Computed values

DFT-r2SCAN predicts that Ca₂Y₂Al₄O₁₁ (Cm) has a volume per atom of 10.9 Å³ per atom.
DFT-r2SCAN predicts that the (001) surface of LiOsGe4 (I4/mcm) has a γ_surf of 0.71 J/m².
r2SCAN+U, by a search for non-collinear orders predicts that Y₂MnFeO₆ (P2₁/c) has a total magnetization from a noncollinear calculation of 0.00 μB per formula unit.
r2SCAN0 predicts that Ba₂YF₇ (C2/c) has a calculated band-gap energy of 10.51 eV.
r2SCAN, from the optical spectrum predicts that Rb₂Au₃ (Immm) has an ωp,intra of 4.07 eV.
DFT-HSE06 predicts that Au2AlBS4 (I-4) has a calculated Eg^dir of 2.20 eV.
phonons at Γ and the response to a field (r2SCAN+rVV10) gives Sr2SiS4 (P21/m) an effective polar optical phonon energy of 22 meV.
r2SCAN+rVV10 predicts that NbZn₂Ga (P4/mmm) has a principal plasma energy ratio ħω_p,mid/ħω_p,max of 1, a solar absorptivity of a planar surface of 52 %, a T_vis (daylight, 200 nm thick film) of 0.00 %, a −Re(ε)/Im(ε) at a wavelength of 555 nm of 0.00, a reflectance at 555 nm of 44 % and a reflectivity difference ΔR between polarisations at λ = 555 nm of 3 points.
DD-RSH-CAM gives wurtzite LiCl a calculated band-gap energy of 9.82 eV. In experiments on LiCl (phase not stated), the band gap is 9.4 eV (minimum gap).
r2SCAN+U gives spinel ZnCo₂O₄ a formation energy of -1.44 eV atom⁻¹.
DFT-r2SCAN gives ScZnGe (P6₃/mmc) a net magnetic moment μ of 0.00 μB/atom.
DFT-r2SCAN predicts that Cu₂MgSnTe₄ (I4̄2m) has a high-frequency dielectric constant ε∞ (r2SCAN) of 11.98.
G0W0 from r2SCAN predicts that SbAsSe₃ (Pnma) has an onset of fast impact ionization (II) by conduction electrons in one-shot GW of 3.93 eV, a calculated G0W0 band gap used for the impact ionization rates of 0.96 eV, a G0W0 onset energy for rapid impact ionization by hot holes of 3.3 eV and a G_0W_0 lifetime τe at E − E_CBM = 15 eV of 0.49 fs.
DFT-r2SCAN gives Pd3Zn4 (Immm) a calculated band-gap energy of 0.00 eV.
DFT-r2SCAN predicts that Y3ThBi4 (Cmmm) has a net magnetic moment μ of 0.00 μB/atom.
r2SCAN+rVV10 predicts that the GaSiTe₃(101̄1) surface (P3̄1m) has a γ_surf of 0.24 J/m².